{"compound": "ordered Ni2Si0.5Ge0.5", "space_group": "P-6m2, No. 187", "system": "lattice parameters set to Ir4SiGe values", "method": "GGA-PBEsol", "density of states N(E) averaged over approximately EF ± 0.2 eV [states/eV per atom]": 0.769}
{"compound": "BaCd2S3", "space_group": "Cmmm, No. 65", "system": "lattice parameters set to SrCd2S3 values", "method": "GGA-PBEsol", "density of states N(E) averaged over approximately EF ± 0.2 eV [states/eV per atom]": 0.128}
{"compound": "HfV3Si4", "space_group": "Pm, No. 6", "method": "r²SCAN", "density of states N(E) averaged over approximately EF ± 0.2 eV [states/eV per atom]": 0.665}
{"compound": "Pt3IrSi4", "space_group": "Pm, No. 6", "method": "LDA", "density of states N(E) averaged over approximately EF ± 0.2 eV [states/eV per atom]": 0.228}
{"compound": "ordered W0.25Mo0.75", "space_group": "P2/m, No. 10", "method": "SCAN", "density of states N(E) averaged over approximately EF ± 0.2 eV [states/eV per atom]": 0.521}
{"compound": "hcp metallic lithium", "space_group": "P6_3/mmc, No. 194", "method": "GGA-PBE", "density of states N(E) averaged over approximately EF ± 0.2 eV [states/eV per atom]": 0.489, "⟨vF⟩ [10⁵ m/s]": 7.613}
{"compound": "NiInSn", "space_group": "P3m1, No. 156", "method": "LDA", "density of states N(E) averaged over approximately EF ± 0.2 eV [states/eV per atom]": 0.421, "⟨vF⟩ [10⁵ m/s]": 7.043}
{"compound": "Pt3Ge", "space_group": "C2/m, No. 12", "system": "at p = 12 GPa", "method": "GGA-PBEsol", "remark": "doubtful", "density of states N(E) averaged over approximately EF ± 0.2 eV [states/eV per atom]": 0.225}
{"compound": "Ni3Au2Cd3", "space_group": "Pmmm, No. 47", "system": "shear strain of +2.25% between the [100] and [001] directions", "method": "GGA-PBE", "density of states N(E) averaged over approximately EF ± 0.2 eV [states/eV per atom]": 0.421, "energy difference ΔE with respect to the unstrained lattice [meV atom⁻¹]": 1.614, "σ_shear [GPa]": 1.419}
{"compound": "InGaAsSb", "space_group": "R3m, No. 160", "method": "GGA-PBE", "density of states N(E) averaged over approximately EF ± 0.2 eV [states/eV per atom]": 0.116}
{"compound": "VHI", "space_group": "P6_3/mmc, No. 194", "method": "BLYP", "density of states N(E) averaged over approximately EF ± 0.2 eV [states/eV per atom]": 1.237, "spin polarization near the Fermi level [%]": 100, "largest atomic spin magnetic moment [Bohr magnetons]": 2.573}
{"compound": "Sr2NbSnO6", "space_group": "P4/mmm, No. 123", "method": "r²SCAN", "density of states N(E) averaged over approximately EF ± 0.2 eV [states/eV per atom]": 0.333}
{"compound": "Cd5Al3", "space_group": "Amm2, No. 38", "system": "under biaxial strain of -1.5% in the (001) plane", "method": "GGA-PBEsol", "remark": "doubtful: the cells may differ in a second way, such as a distortion that only some of them made, so their differences needn't come from the stated change", "density of states N(E) averaged over approximately EF ± 0.2 eV [states/eV per atom]": 0.356, "energy difference ΔE with respect to the unstrained lattice [meV atom⁻¹]": 2.352, "direction-averaged in-plane stress σip (positive for tension) [GPa]": -1.657}
{"compound": "WSiO4", "space_group": "F-43m", "method": "GGA-PBEsol", "density of states N(E) averaged over approximately EF ± 0.2 eV [states/eV per atom]": 0.821}
{"compound": "Th2BiN2", "space_group": "I4/mmm, No. 139", "system": "at p = 2 GPa", "method": "PBEsol+SOC", "density of states N(E) averaged over approximately EF ± 0.2 eV [states/eV per atom]": 0.193}
{"compound": "SrPd2As2", "space_group": "I4/mmm, No. 139", "system": "at p = 4 GPa", "method": "r²SCAN", "density of states N(E) averaged over approximately EF ± 0.2 eV [states/eV per atom]": 0.360}
{"compound": "Ta2CuAl5", "space_group": "P4/mmm", "method": "GGA-PBEsol", "density of states N(E) averaged over approximately EF ± 0.2 eV [states/eV per atom]": 0.516}
{"compound": "TiMo", "space_group": "R-3m, No. 166", "method": "GGA-PBEsol", "density of states N(E) averaged over approximately EF ± 0.2 eV [states/eV per atom]": 1.271, "⟨vF⟩ [10⁵ m/s]": 4.226}
{"compound": "TiOHCl", "space_group": "Pmm2", "system": "+1.6% biaxial strain in the (001) plane", "method": "GGA-PBEsol", "density of states N(E) averaged over approximately EF ± 0.2 eV [states/eV per atom]": 0.407, "⟨vF⟩ [10⁵ m/s]": 2.270, "spin polarization near the Fermi level [%]": -3.53, "largest atomic spin magnetic moment [Bohr magnetons]": 0.944, "energy difference ΔE with respect to the unstrained lattice [meV atom⁻¹]": 2.584, "direction-averaged in-plane stress σip (positive for tension) [GPa]": 2.366}
{"compound": "ordered TiSi0.75Ge0.25", "space_group": "Cmmm, No. 65", "system": "shear strain of +1.2% between the [010] and [001] directions", "method": "GGA-PBEsol", "density of states N(E) averaged over approximately EF ± 0.2 eV [states/eV per atom]": 0.561, "energy difference ΔE with respect to the unstrained lattice [meV atom⁻¹]": -0.034, "σ_shear [GPa]": -0.047}
{"compound": "ZnAl2GeO6", "space_group": "P-6m2", "method": "GGA-PBEsol", "density of states N(E) averaged over approximately EF ± 0.2 eV [states/eV per atom]": 0.078}
{"compound": "In4N3As", "space_group": "Pmm2, No. 25", "method": "GGA-PBEsol", "density of states N(E) averaged over approximately EF ± 0.2 eV [states/eV per atom]": 0.109}
{"compound": "Ag3In2Sn", "space_group": "P4/mmm", "system": "+1.5% uniaxial strain along [100]", "method": "LDA", "density of states N(E) averaged over approximately EF ± 0.2 eV [states/eV per atom]": 0.364, "uniaxial stress (+ tensile, − compressive) [GPa]": 0.555}
{"compound": "NbRh3", "space_group": "Pm-3m", "method": "GGA-PBE", "density of states N(E) averaged over approximately EF ± 0.2 eV [states/eV per atom]": 0.601, "⟨vF⟩ [10⁵ m/s]": 4.982, "Hill shear modulus [GPa]": 150.4, "Hill Young's modulus EH [GPa]": 376.5, "c11 [GPa]": 402.2, "c12 [GPa]": 178.2}
{"compound": "PtNi3Al4", "space_group": "R3, No. 146", "system": "lattice parameters set to PtNi3Si4 values", "method": "GGA-PBEsol", "remark": "doubtful", "density of states N(E) averaged over approximately EF ± 0.2 eV [states/eV per atom]": 0.236}
{"compound": "GaInAsN", "space_group": "Pmm2, No. 25", "method": "BLYP", "density of states N(E) averaged over approximately EF ± 0.2 eV [states/eV per atom]": 0.241, "⟨vF⟩ [10⁵ m/s]": 5.113}
{"compound": "TiMoS4", "space_group": "P-6m2, No. 187", "method": "PBE+rVV10L", "remark": "doubtful", "density of states N(E) averaged over approximately EF ± 0.2 eV [states/eV per atom]": 0.210}
{"compound": "Hf5CO4", "space_group": "R-3m", "method": "GGA-PBEsol", "density of states N(E) averaged over approximately EF ± 0.2 eV [states/eV per atom]": 0.367}
{"compound": "PdPtSi2", "space_group": "Pmn2_1, No. 31", "system": "under biaxial strain of +1% in the (001) plane", "method": "r²SCAN", "density of states N(E) averaged over approximately EF ± 0.2 eV [states/eV per atom]": 0.239, "energy difference ΔE with respect to the unstrained lattice [meV atom⁻¹]": 2.165, "direction-averaged in-plane stress σip (positive for tension) [GPa]": 2.443}
{"compound": "ordered Zn0.5Mg0.5", "space_group": "P4/mmm, No. 123", "method": "WC", "density of states N(E) averaged over approximately EF ± 0.2 eV [states/eV per atom]": 0.320, "c11 [GPa]": 54.84, "c12 [GPa]": 44.18, "c13 [GPa]": 51.31, "c33 [GPa]": 53.05, "c44 [GPa]": 43.35}
{"compound": "ordered Sn0.5Ge0.5S2", "space_group": "Cmmm, No. 65", "method": "GGA-PBEsol", "density of states N(E) averaged over approximately EF ± 0.2 eV [states/eV per atom]": 0.146}
{"compound": "B2 RuSc", "space_group": "Pm-3m, No. 221", "method": "GGA-PBE", "density of states N(E) averaged over approximately EF ± 0.2 eV [states/eV per atom]": 0.938, "⟨vF⟩ [10⁵ m/s]": 5.149, "direction-averaged ωp [eV]": 7.323, "bulk resistivity × MFP, directional mean [10⁻¹⁶ Ω m²]": 6.407}